r²SCAN+rVV10 predicts that Bi8AuAsCl9 in P21/c has a formation enthalpy of -0.79 eV per atom. r²SCAN+U predicts that SrMgMn(PO4)2 in P-1 has a formation enthalpy of -2.87 eV per atom. r2SCAN gives MgPdInSn in P3m1 a formation enthalpy of -0.37 eV per atom. r²SCAN+U gives NaUBr5 in C2/c a formation enthalpy of -1.63 eV per atom. r2SCAN gives RbWO2F3 in Imma a formation enthalpy of -2.79 eV per atom. r2SCAN gives V4Mo3Ru in P4/mmm a formation enthalpy of -0.24 eV per atom. r²SCAN+rVV10 predicts that Y5In2Bi2 in Cmce has a formation enthalpy of -0.86 eV per atom. r2SCAN gives Pa7Te in Fm-3m a formation enthalpy of -0.24 eV per atom.